According to DFT-HSE06, Sr2Ca2Be3(SO4)F12 (space group P-4) has a calculated energy band gap of 8.56 eV.